Computed values

Task: estimate the BEEF-vdW on rescaled rev-vdW-DF2 geometries result for outward P diffusion at Al₃Ti(110) (Al-terminated) (P coverage 1.4 nm⁻², lowest-energy subsurface site (depth ≤ 2.15 Å) → lowest-energy adsorption site) (remark: not checked against measurements; a host atom moved far off its site; metastable, as a structure with a displaced host atom lies over 1 eV lower; the saddle leads to a state with a displaced host atom; not the effective barrier, as the route passes a lower minimum that would trap the atom).
Answer: saddle-point energy relative to the initial site, ZPE not included 0.19 eV

Task: estimate the r2SCAN+rVV10 on rescaled rev-vdW-DF2 geometries result for the inward B diffusion step at the NiSi(111) surface terminated by Ni and Si (axis order b < a < c, 1.3 nm⁻² of B, most stable site (depth ≤ 2.15 Å) to most stable site (depth 2.15–4.3 Å)) (remark: not checked against measurements; the saddle leads to a state with a displaced host atom; not the effective barrier, as the route passes a lower minimum that would trap the atom).
Answer: saddle-point energy relative to the initial site, ZPE not included 1.22 eV

Q: What does r2SCAN+rVV10 on rescaled rev-vdW-DF2 geometries give for inward diffusion of S at the Si-terminated CoSi2(111) surface (2.0 S atoms/nm², from its most stable site up to 2.58 Å deep to that 2.58 to 5.16 Å deep) (remark: not checked against measurements; the thin clean slab is slightly more stable with its upper planes slid; metastable, as a structure with a displaced host atom lies over 1 eV lower; the saddle leads to a state with a displaced host atom; not the effective barrier, as the route passes a lower minimum that would trap the atom)?
A: The saddle-point energy relative to the initial site, ZPE not included is 0.12 eV.

Q: What does BEEF-vdW on rescaled rev-vdW-DF2 geometries give for the inward B diffusion step at the CoSi(100) surface terminated by Co and Si (1.3 B atoms/nm², from the lowest-energy site within 2.15 Å below the surface to the lowest-energy site at a depth of 2.15–4.3 Å) (remark: not checked against measurements; a host atom moved far off its site; metastable, as a structure with a displaced host atom lies lower; the saddle leads to a state with a displaced host atom; not the effective barrier, as the route passes a lower minimum that would trap the atom)?
A: The saddle-point energy relative to the initial site, ZPE not included is 0.85 eV.